ScPt2In7 (I4/mmm), (103) surface; DFT-r2SCAN; surface energy 0.9 J/m²
tetragonal CuTi<sub>3</sub> (001) (P4/mmm); DFT-r2SCAN; surface energy 2.0 J/m²
PbMg11Zn24O36 (Fmm2), (010) surface; DFT-r2SCAN; surface energy 1.0 J/m²
tetragonal WSi (001) (P4/nmm); DFT-r2SCAN; surface energy 2.5 J/m²
calcium metagermanate garnet (001), same facet, different termination; DFT-r2SCAN (remark: may be polar); surface energy 1.4 J/m²
monoclinic Bi<sub>2</sub>Au<sub>2</sub>Ba (102) (P2<sub>1</sub>/m); r2SCAN+rVV10; surface energy 0.7 J/m²
orthorhombic ZnY<sub>2</sub>Se (010) (Cmcm); DFT-r2SCAN; surface energy 0.5 J/m²
orthorhombic GaY<sub>4</sub>Ge<sub>3</sub> (110) (Pmm2); DFT-r2SCAN; surface energy 1.1 J/m²